{"compound": "AlB2-type CrB2", "system": "under uniaxial strain of -1% in the [0001] direction", "method": "PBEsol", "total magnetic moment per atom [μB/atom]": 0.00}
{"compound": "kesterite Ag2ZnSiS4", "method": "PBEsol", "K0 [GPa]": 74}